Computed values

W-site Ir in amorphous Ni55W45, avg. over sites / DFT-r2SCAN (remark: a learned potential made the glass) / Bader effective charge of Ir, positive for electron loss: -1.05 e / QTAIM atomic volume of Ir: 18.1 Å³ / magnetic moment of the iridium atom, m(Ir): 0.0 Bohr magnetons / distance between Ir and the closest atom: 2.54 Å
Ce-alloyed polar Pca2₁ Hf0.5Zr0.5O2 with Ce on 12.5% of cation sites, (001)-oriented film, ε = +2% (biaxial), one Hf14Zr14Ce4O64 special quasirandom structure, monodomain, x1 along the long cell axis, x3 along P referenced to fluorite / r²SCAN+rVV10 (remark: not checked against measurements) / C44: 80 GPa / C55: 64 GPa / C66: 94 GPa
clean AlAs(110), band of the rock of CH3 bonded to C (mixed with the C-C stretch of CH3 bonded to C; the 3rd highest in wavenumber of 3 such; 3 modes per cell) at the reacting site after the step AsH2C(CH3)3(g) → AsHC(CH3)3* + H* (at two bonded surface atoms (bare Al and bare As)), 1.4 nm² surface cell / r²SCAN+rVV10 (remark: the product may have lower forms) / contribution of the assigned motion to the band: 74 %
amorphous InGaO_x (In/Ga = 3/1), O atom (bonded to 2 In and 1 Ga; to 3 In and 1 Ga without the defect; 2.48 Å from the defect) at an O vacancy (charge +2; the missing O was bonded to 3 In and 1 Ga; nearest metals In at 2.4 Å, In at 2.4 Å, In at 2.7 Å, Ga at 3.0 Å and Ga at 3.5 Å) / LAK on r²SCAN geometries (remark: such values missed their lab check; a learned potential made the glass; includes a lasting rearrangement of the glass; the sign means little, as η is near 1) / oxygen-17 quadrupolar coupling C_Q: 4.24 MHz
electron-impact cracking of AlH3(NH3) gas to AlH3⁺ + NH3 + 2e⁻ / B2GP-PLYP-D3(BJ)//ωB97X-D3(BJ) (remark: not checked against measurements) / thermodynamic threshold (T = 0 K): 11.44 eV
clean W(110), reaction Hf(NEtMe)4 → C12H31HfN4* + H* (by C-H scission; Hf(NEtMe)4 = tetrakis(ethylmethylamido)hafnium) at a full inhibitor layer of pyridine (bound by pyridine → C5H4N* + ½ H2; 4.7 per nm²), cell footprint 1.48 nm², gas pressure set to 10 Pa / transition-state theory on r²SCAN+rVV10 (remark: not checked against measurements; an unconfirmed saddle; the inhibitors move aside, over an unknown barrier; with estimated vibrations) / activation energy for reaction out of the adsorbed state from the Arrhenius equation at 250 °C: 1.93 eV / log10 of the prefactor of the reaction from the adsorbed state in s⁻¹ at 250 °C: 9.4 / log10 of the rate constant from the adsorbed state in s⁻¹ at 250 °C: -9.2 / log10 of the reverse rate constant in s⁻¹ at 250 °C: 3.1 / log10 of the reaction probability per impingement at T = 250 °C: -23.5
amorphous InGaZnO4 with 6.9 OH groups/nm², surface O atom (bonded to 2 H and In; donating an H bond to O; 0.2 Å above the adsorbate-free surface's top heavy atom) beside reacted H2S (split into SH (on Zn) and H (on O)), adsorbed at a surface density of 0.86 × 10¹⁴ per cm² / HSE06 ΔSCF on r²SCAN+rVV10 geometries (remark: its lab check passed, but had no case like this; one small patch, and a learned potential made the glass; the surface is metastable, as it has a lower form; other products may be lower) / O 1s binding energy (referenced to the vacuum level of the adsorbate-free surface, calibrated to one measured line): 538.41 eV / O 1s binding energy shift relative to the substrate peak: 3.88 eV
amorphous GaZnO_x (Ga/Zn = 1/1), O atom (neighbours Ga at 1.84 Å (which has 4 O), Ga at 1.87 Å (3 O), Zn at 1.96 Å (3 O); 3.02 Å from the defect) at an O vacancy holding two H (charge +1; as H2; the missing O was bonded to 2 Ga and 2 Zn; nearest metals Ga at 1.9 Å, Zn at 2.4 Å, Zn at 3.0 Å, Zn at 3.0 Å and Ga at 3.1 Å) / LAK on r²SCAN geometries (remark: a learned potential made the glass; this form is never the stable one in HSE06) / integrated s spin density within the atom's PAW sphere: 0.016 electrons / α minus β p-electron population in the atom's PAW sphere: 0.055 electrons
gas-phase SiH3⁺ formation via e⁻ + Si(SiH3)F3 → SiF3 + SiH3⁺ + 2e⁻ / PBE0-D3(BJ)//ωB97X-D3(BJ) (remark: not checked against measurements) / thermodynamic threshold (T = 0 K): 11.65 eV
step in which adsorbed CH3C(O)2CHC(CH3)O and adsorbed O react to give adsorbed CH3C(O)2CHC(CH2)O and adsorbed OH on Ru(10-15) / harmonic transition-state theory on optB88-vdW//rev-vdW-DF2 (remark: the same calculation in rev-vdW-DF2 missed its lab check on barriers) / log10 of the forward rate constant in s⁻¹ at 200 °C, per site at unit coverages: 0.3 / log10 of the forward rate constant in s⁻¹ at 300 °C, per site at unit coverages: 2.4 / log10 of the forward rate constant in s⁻¹ at 400 °C, per site at unit coverages: 3.9 / log10 of the reverse rate constant in s⁻¹ at 300 °C, per site at unit coverages: 0.4
Al2Hf3 (P42/mnm) / optB88-vdW//rev-vdW-DF2 / ΔHf(298 K), harmonic approximation: -0.321 eV per atom
gaseous MnH(CO)5, name: pentacarbonylhydridomanganese / ωB97M-V without VV10//ωB97X-D3(BJ) (remark: not checked against measurements) / rotationally averaged electronic polarisability in the static limit: 15.2 Å³
transition state of the gas-phase reaction Ru(C2H5)Cp(CO)2 + SiH(NH2)3 → RuHCp(CO)2 + Si(NH2)3(CH2CH3), singlet path; second reactant: a molecular model of a hydride on nitride; surface modeled: silicon nitride / ωB97X-D3(BJ) / Ru···C separation in the bond undergoing cleavage: 2.20 Å / Mayer bond order of the scissile ruthenium–carbon bond: 0.60 / Si···H separation in the bond undergoing cleavage: 2.04 Å / Mayer bond order of the scissile silicon–hydrogen bond: 0.14 / distance between the Ru and H atoms of the bond being made: 1.56 Å / Mayer's bond order for the nascent ruthenium-hydrogen bond: 0.79
dissociation of adsorbed CH2CHCC into adsorbed CHCHCC and H on the Al/Ir-terminated IrAl(110) surface / harmonic transition-state theory on rev-vdW-DF2 (remark: this method missed its lab check on barriers) / log10 of the forward rate coefficient in s⁻¹ at 200 °C: 9.8 / log10 of the forward rate coefficient in s⁻¹ at 300 °C: 10.5 / log10 of the forward rate coefficient in s⁻¹ at 400 °C: 11.0 / log10 of the reverse rate constant in s⁻¹ at 300 °C, per site at unit coverages: 5.9
amorphous InGaO_x (In/Ga = 1/5), Ga atom (bonded to 4 O; 3.72 Å from the defect) at interstitial H (charge -1; as a hydroxyl; nearest metals Ga at 2.5 Å, Ga at 2.5 Å, Ga at 2.7 Å, Ga at 3.0 Å and Ga at 3.1 Å) / DFT-r2SCAN (remark: such values missed their lab check; a learned potential made the glass; metals trap two of the electrons, and in HSE06 such forms are almost never as stable as charge +1; includes a lasting rearrangement of the glass) / ⁷¹Ga quadrupolar coupling constant C_Q: 14.3 MHz / quadrupolar asymmetry: 0.08
bare monoclinic WO3(001) / HSE06 ΔSCF on r²SCAN+rVV10 geometries (remark: its lab check passed, but had no case like this) / O 1s core-level binding energy of an interior atom about 8 Å below the surface (relative to vacuum, calibrated against one experimental peak): 536.98 eV